crystal	case	method	remark	result
reaction Al(Me-amd)* → Al* + Me-amd* on Al/Cu-terminated θ-CuAl2(101)	Me-amd: N,N'-dimethylacetamidinate	RPBE//rev-vdW-DF2	-	Ea from the adsorbed reactant 0.83 eV
bare TiN(100) surface	C atom (in C6H18N3Zr; bonded to 3 H and N; one of 6 alike) of the adsorbed product of the step Zr(NMe2)4 → Zr(NMe2)3* + NMe2*, coverage 0.86 per nm²	r²SCAN ΔSCF on r²SCAN+rVV10 geometries	not checked against measurements; the program warned about the relaxation's electronic state; the product may have lower forms; the hole is probably overscreened in this small cell	core-level C 1s binding-energy shift (relative to C bonded to 3 H and N in gaseous Zr(NMe2)4, a mean over 8 such atoms, after adding the adsorbate-free surface's work function) -1.57 eV; final-state (screening) part of the C 1s shift (relative to C bonded to 3 H and N in gaseous Zr(NMe2)4, a mean over 8 such atoms, after adding the adsorbate-free surface's work function) -2.04 eV